Task: estimate the DFT (r2SCAN) result for NbCrN2 [Pmm2].
Answer: density of states within about 0.2 eV of the Fermi level 0.455 states/eV per atom and mean Fermi velocity 2.744 10⁵ m/s